Computed values

## 2H-MoS₂ in P6₃/mmc, titanium-carbon pair (Ti_Mo–C_S), 2H, expt. lattice, 0 charge state
r²SCAN results
Bader partial charge q on one sulfur atom lying 2.3 Å from the defect center: -0.45 e
avg. Bader charge (2 Mo sites, 2.4 Å from defect center): 1.33 e
avg. Bader charge (2 S sites, 2.8 Å from defect center): -0.73 e
avg. Bader charge (2 S sites, 3.3 Å from defect center): -0.65 e
Bader partial charge q on one molybdenum atom lying 3.5 Å from the defect center: 1.27 e
avg. Bader charge (2 S sites, 3.5 Å from defect center): -0.72 e